Simulation summary

According to r2SCAN+rVV10, a neutral vacancy on the Ba sublattice (8-fold site) in Ba₃GaO₅ [I4/mcm] (36 atoms per supercell) has a density of states N(E) averaged over approximately E_F ± 0.4 eV of 1.126 states/eV per atom.